DFT results

o-HfO2 [Pca21], defect pair of a zirconium atom occupying a hafnium lattice site and an oxygen interstitial (Zr_Hf–O_i), charge -1, spin 1/2, about C1 symmetry, nucleus: Hf with 8 O at 2.06 to 2.48 Å, 2.1 Å from the atom with the most spin | HSE06 (remark: this charge is never the stable one; the electron may be partly the host's own; the isotropic part lacks core polarization) | isotropic ¹⁷⁷Hf hyperfine coupling a -25.3 MHz | axial ¹⁷⁷Hf hyperfine coupling b (A∥ = a + 2b) 0.90 MHz
(OH + H)/Si(100)-(2×1) (one pair per dimer, all OH on one side of the row), N atom (in C3HCoNO4; bonded to H, O and Co, and to Si of the surface) of reacted Co(CO)3(NO) (turned into C3HCoNO4 (with H from the slab, on Si)), adsorbate coverage of 0.85 per nm² | r²SCAN ΔSCF on r²SCAN+rVV10 geometries (remark: not checked against measurements; the surface is metastable, as it has a lower form; other products may be lower; less sure, as electrons probably drifted into a level that the hole pulls down) | core-level N 1s binding-energy shift (relative to N bonded to O and Co in gaseous Co(CO)3(NO)) -3.90 eV | final-state (screening) part of the N 1s shift (relative to N bonded to O and Co in gaseous Co(CO)3(NO)) -1.47 eV
hydroxylated α-Al2O3(0001), with 15.3 bridging OH per nm², reaction O-H* + Ta(NtBu)(NEt2)3 → O-Ta(NtBu)(NEt2)2* + HNEt2 (first ligand exchange), 1.37 nm² cell | r²SCAN+rVV10 (remark: this method missed its lab check on barriers; includes a rearrangement after desorption) | overall barrier (largest rise from any state to a later one, desorption included) 1.04 eV
α-cristobalite SiO2(101) with 4.9 single silanols per nm², S atom (in C8H21HfN2S; bonded to H and Hf; accepting an H bond from O) of the adsorbed product of the step O-Hf(NEt2)3* + H2S → O-Hf(NEt2)2(SH)* + HNEt2 (earlier: Hf(NEt2)4 binds at O-H and loses NEt2 as HNEt2), coverage 0.61 per nm² | HSE06 ΔSCF on r²SCAN+rVV10 geometries (remark: not checked against measurements; the product may have lower forms) | core-level S 2p3/2 binding-energy shift (relative to S bonded to 2 H in gaseous H2S) -2.71 eV
ordered Hf0.5Zr0.5O2 [Pc], gold atom occupying a hafnium lattice site (AuHf), spin-polarized, total moment 1 μB at charge state -2 and 0 μB at charge state -3 | DD-r²SCAN (remark: it has rearranged away from the named sites) | mass-weighted displacement ΔQ between the charge states (-2/-3) 12.18 amu^½ Å | largest displacement of an atom between the charge states (-2/-3) 0.80 Å
O vacancy with extra NH, near the a-HfO2/a-SiO2 interface, depth in a-HfO2 = 0.3 Å, relative to interface 1 | HISS (remark: one site in one model; the same calculation in HSE06 missed its lab check) | transition level above valence band of amorphous HfO2 (+2/0) 1.56 eV
Si2N2O [Cmc21], Bi on Si's site, charge 0, spin 1/2, about C1 symmetry, nucleus: Si with 1 O at 1.63 Å and 3 N at 1.72 to 1.73 Å, 1.63 Å from the atom with the most spin | r²SCAN on HSE06 geometries | net spin on the atom (in its Voronoi cell) -0.004 electrons
3-atom W cluster on the clean TiSi2 (C54) (001) surface | r²SCAN+rVV10 (remark: the thin slab distorts; the surface is metastable, as it has a lower form; this method missed its lab check; reactions weren't searched for, so a lower one may exist) | energy of a form that breaks surface bonds, relative to the lowest intact form -3.28 eV
RuAl [Pm-3m], randomly placed P atoms on Al sites, 11.8 per 100 lattice sites, or 24% of the Al sites | PBEsol | shortest distance from P to the nearest P 2.92 Å | shortest distance from P to the nearest Al 2.81 Å | shortest distance from P to the nearest Ru 2.31 Å | shortest distance from Al to the nearest Al 2.79 Å | shortest distance from Al to the nearest Ru 2.45 Å | shortest distance from Ru to the nearest Ru 2.72 Å
formation of SiF3(OSiH2F) and H2O from SiF3(SiH2F) and H2O2 in aqueous solution, solutes in molecular (undissociated) form, 1 M in pure water, implicit solvation only | ωB97M-V/SMD//B3LYP-D4 (remark: checked against only a few measurements) | Gibbs energy of reaction at 25 °C -575.2 kJ/mol | electronic energy of reaction -591.6 kJ/mol
inward diffusion of F at the Si/Ti-terminated TiSi(210) surface, axes b < c < a, the most weakly bound atom of an adsorbed layer of 5.1 F atoms/nm² (5 per cell), with the others left on the surface, from its most stable site up to 2.15 Å deep to that 2.15 to 4.3 Å deep | BEEF-vdW + harmonic transition-state theory on rescaled rev-vdW-DF2 geometries and vibrations (remark: not checked against measurements) | log10 of the rate constant in s⁻¹ (200 °C) -3.2 | log10 of the rate constant in s⁻¹ (300 °C) -0.4 | log10 of the rate constant in s⁻¹ (400 °C) 1.6
the reaction CCO* → CO* + C* on Mo(321) precovered with 18.9 O per nm², 1.11 nm² cell | RPBE//rev-vdW-DF2 (remark: the layer has a lower arrangement that the search missed; the surface itself rearranges; counts from the reactant's rearranged layer; may include a further rebuilding of the surface) | energy of the transition state less that on the clean surface, both relative to the gas 4.66 eV